Calculated properties

ordered LaMg0.5Zn1.5Pd2 (P-4m2, No. 115) by DFT (r2SCAN) -> density of states at the Fermi energy 0.45 per eV per atom
Hf2S4V (C2/m, No. 12) by DFT (r2SCAN) -> density of states at the Fermi energy 0.33 per eV per atom
Ti6FeZn5 (Immm) by DFT (r2SCAN) -> density of states at the Fermi energy 0.55 per eV per atom
GeHfLa (I4/mmm, No. 139) by DFT (r2SCAN) -> density of states at the Fermi energy 0.52 per eV per atom
LiTe2V (C2/m, No. 12) by DFT (r2SCAN) -> density of states at the Fermi energy 0.31 per eV per atom
La5RuSn2 (Pbam, No. 55) by DFT (r2SCAN) -> density of states at the Fermi energy 0.86 per eV per atom
Al2CaEu2Ge4 (C2/m, No. 12) by DFT (r2SCAN) -> density of states at the Fermi energy 0.15 per eV per atom
CrMo2V3 (Cmmm, No. 65) by DFT (r2SCAN) -> density of states at the Fermi energy 0.79 per eV per atom
In4RuY5 (P4/mmm, No. 123) by DFT (r2SCAN) -> density of states at the Fermi energy 0.45 per eV per atom
Ca2NSr (R-3m, No. 166) by r²SCAN+rVV10 -> density of states at the Fermi energy 0.55 per eV per atom
BrIPu (C2/m, No. 12) by r²SCAN+rVV10 -> density of states at the Fermi energy 0.61 per eV per atom
Mg4NiPd (P4/mmm, No. 123) by DFT (r2SCAN) -> density of states at the Fermi energy 0.40 per eV per atom